First-principles data

- amorphous Ga₀.₄₃Mg₀.₂₂Zn₀.₂₂Sn₀.₁₃O₁.₃₄₅: r2SCAN with HSE06's shift (remark: a learned potential made the glass) RI at 633 nm 1.898